Simulation summary

α-cristobalite SiO2(101) with 4.9 single silanols per nm², reaction OH* + MeSO3H → O3SMe* + H2O (surface group's replacement), 1.63 nm² cell | RPBE//r²SCAN+rVV10 (remark: not checked against measurements) | activation barrier (from the adsorbed state) 1.31 eV | transition-state energy (relative to the separated reactants) 0.83 eV | reverse barrier (from the adsorbed products) 0.99 eV
bare monoclinic ZrO2(-111), reaction Hf(NMe2)4 → Hf(NMe2)3* + NMe2* (dissociative adsorption), 1.33 nm² cell | HSE06-D3(BJ)//r²SCAN+rVV10 (remark: r2SCAN+rVV10 missed its lab check on barriers; a higher saddle may lie on the way) | activation barrier (from the adsorbed state) 0.89 eV | transition-state energy (relative to the separated reactants) -3.09 eV | reverse barrier 0.43 eV
4H-SiC(0001), with one H on each top Si atom, reaction Mo(CO)6 → Mo(CO)5* + CO, 0.98 nm² cell | r²SCAN+rVV10 (remark: this method missed its lab check on barriers; on the hexagonally stacked one of this polytype's two terraces; the saddle may be that of another motion) | activation barrier (from the adsorbed state) 1.59 eV | transition-state energy (relative to the separated reactants) 1.30 eV
amorphous Al2O3 with 7.2 OH per nm², reaction O-H* + Mo(NtBu)2(NMe2)2 → O-Mo(NtBu)2(NMe2)* + HNMe2 (Mo(NtBu)2(NMe2)2 = bis(tert-butylimido)bis(dimethylamido)molybdenum) at a full inhibitor layer of butylphosphonic acid (bound by BuPO3H2 + OH* → PC4H10O3* + H2O; 5.4 per nm²), 1.11 nm² cell | rev-vdW-DF2//r²SCAN+rVV10 (remark: not checked against measurements; crowded by its periodic images; from a constrained structure, not a true saddle; one patch of a glass that a learned potential made; the reference layer relaxed to a lower form; the slab has a lower form) | activation barrier (from the adsorbed state) 18.86 eV
H-covered Si(100)-(2×1) at 1 ML (one H per dimer atom), reaction Si-H* + MgCp2 → Si-Mg(C5H5)* + CpH (ligand exchange on a hydrogen-ended surface), 1.18 nm² cell | r²SCAN+rVV10 (remark: not checked against measurements) | activation barrier (from the adsorbed state) 1.35 eV | transition-state energy (relative to the separated reactants) 0.87 eV | reverse barrier (from the adsorbed products) 0.56 eV | overall barrier (largest rise from any state to a later one, desorption included) 1.35 eV
otherwise uncovered silicon (001) surface with 2×1 periodicity, reaction H* + H* → H2(g) (recombinative desorption) at facing atoms of two dimer rows (Si-H and Ge-H), 2.36 nm² cell | HSE06-D3(BJ)//r²SCAN+rVV10 (remark: r2SCAN+rVV10 missed its lab check on barriers; a bare dimer is flat rather than buckled in some state; a spin crossing wasn't calculated; a state with two lone dangling bonds may have a lower, spin-polarized form) | activation barrier 2.28 eV
amorphous HfO$_2$ with 6.7 OH/nm², reaction O-H* + MoOF4 → O-MoOF3* + HF, 1.19 nm² cell | rev-vdW-DF2//r²SCAN+rVV10 (remark: r2SCAN+rVV10 missed its lab check on barriers; includes a rearrangement of the surface; one patch of a glass that a learned potential made; the adsorbed molecule has a nearly broken bond; the products lie above the transition state; the saddle covers only part of the step) | activation barrier (from the adsorbed state) 0.85 eV
amorphous Si3N4 with 4.3 NH2 and 4.3 NH per nm², reaction N-[C2H6ClSi]* + MoCl5 → N-MoCl4* + [C2H6ClSi]Cl at a full inhibitor layer of dichlorodimethylsilane (bound by SiMe2Cl2 + H* → SiC2H6Cl* + HCl; 2.6 per nm²), 1.16 nm² cell | optB88-vdW//r²SCAN+rVV10 (remark: not checked against measurements; from a constrained structure, not a true saddle; its edge-sharing tetrahedra may be unusually reactive; its electronic state is in doubt; one patch of a glass that a learned potential made; the slab has a lower form) | activation barrier (from the adsorbed state) 3.74 eV